elementary step NBN* + * → BN* + N* on Rh(211) by rev-vdW-DF2 (remark: the barrier may be too low, as DFT didn't follow the whole path) -> N-B distance in the transition state (breaking bond) 2.14 Å, magnitude of the transition state's imaginary frequency (rigid slab) 81 cm-1, net Bader charge on the adsorbate in the transition state -0.94 e, zero-point correction to the forward barrier -0.03 eV
the reaction NBN* → BN* + N* on Mo(321) by rev-vdW-DF2 -> N-B distance in the transition state (breaking bond) 2.19 Å, magnitude of the transition state's imaginary frequency (rigid slab) 238 cm-1, net Bader charge on the adsorbate in the transition state -2.17 e, zero-point correction to the forward barrier -0.04 eV